Simulation summary

Formula  Case  Method  Remark  d_min(Hf_ads-Mo_surf) [angstrom]  d_min(Br_ads-Mo_surf) [angstrom]  Largest adsorption-induced change in Br-Hf bond length [angstrom]
HfBr4 adsorbed on bare β-Mo2N(001)  coverage 0.69 per nm², intact  r2SCAN+rVV10  the surface is metastable, as it has a lower form  2.91  2.68  0.214